According to vdW-DF3-opt1, Al2SeSTe [Cc] (using the Ga2SeSTe cell parameters) has a theoretical smallest valence-to-conduction band gap at the same k-point of 2.523 eV.
At the DD-PBE0 level, beryllium monosulfide [P-3m1] (ε_biax = -1% in the (0001) plane) shows a theoretical smallest valence-to-conduction band gap at the same k-point of 6.526 eV.
According to HSE06, B2NP [R3m] (ε_biax = +4.5% in the (10-10) plane) has a theoretical smallest valence-to-conduction band gap at the same k-point of 1.492 eV, an E_strain of 59.57 meV per atom and an average in-plane normal stress (+ tensile, − compressive) of 22.65 GPa.
According to GLLB-SC, AsNO [Cc] has a theoretical smallest valence-to-conduction band gap at the same k-point of 5.254 eV.
At the PBEsol level, Rb5AgO2Te [P4/mmm] shows a theoretical smallest valence-to-conduction band gap at the same k-point of 1.337 eV.
At the PBEsol level, CdIn2SiAs4 [I-42m] shows a theoretical smallest valence-to-conduction band gap at the same k-point of 0.158 eV.
According to evGW0@PBEsol, Ba2TaNO3 [Cmcm] has a theoretical smallest valence-to-conduction band gap at the same k-point of 2.068 eV.
According to HSE06, Sr2AgAs [Fm-3m] (using the Ba2AgAs cell parameters) has a theoretical smallest valence-to-conduction band gap at the same k-point of 0.213 eV.
According to HSE06, Be2HgZnTe4 [P3m1] has a theoretical smallest valence-to-conduction band gap at the same k-point of 1.528 eV.
At the sX-LDA level, Cd2Be2S3Se [R3m] shows a theoretical smallest valence-to-conduction band gap at the same k-point of 2.231 eV.
At the HISS+SOC level, Ba3NF3 [P21/m] shows a theoretical smallest valence-to-conduction band gap at the same k-point of 2.990 eV.
According to optB88-vdW, Cs2PdF6 [Fm-3m] has a theoretical smallest valence-to-conduction band gap at the same k-point of 2.427 eV.